{"compound": "amorphous Ga-Zn oxide (Ga:Zn = 2:1)", "system": "Ga atom (bonded to 4 O; 2.66 Å from the defect) at interstitial H (charge +1; as a hydroxyl; nearest metals Ga at 2.3 Å, Ga at 2.5 Å, Ga at 2.5 Å, Ga at 2.7 Å and Zn at 2.8 Å)", "method": "DFT (r2SCAN)", "remark": "not checked against measurements; a learned potential made the glass; includes a lasting rearrangement of the glass; without the cell's charged background, about 0.2 eV higher per unit of positive charge; with the core hole its sign may differ", "Ga 1s XPS binding energy shift (initial-state approximation) referenced to the mean of all Ga sites in the defect-free film [eV]": 0.06, "initial-state Ga 1s core-level shift (CLS) from the same atom's binding energy in the pristine structure [eV]": -0.07}
{"compound": "amorphous In-Ga-Zn-O (In:Ga:Zn = 4:2:3)", "system": "Ga atom (neighbours O at 1.84 and 1.88 Å; H at 1.56 and 1.67 Å; nearest metal Zn at 2.93 Å; 1.55 Å from the defect) at an O vacancy holding two H (charge 0; as two H on metals; the missing O was bonded to 1 In, 1 Ga and 2 Zn; nearest metals Ga at 1.6 Å, Zn at 1.9 Å, In at 2.5 Å, Zn at 2.7 Å and Zn at 3.4 Å)", "method": "DFT (r2SCAN)", "remark": "not checked against measurements; a learned potential made the glass; with the core hole its sign may differ", "Ga 1s XPS binding energy shift (initial-state approximation) referenced to the mean of all Ga sites in the defect-free film [eV]": 0.26, "initial-state Ga 1s core-level shift (CLS) from the same atom's binding energy in the pristine structure [eV]": 0.31}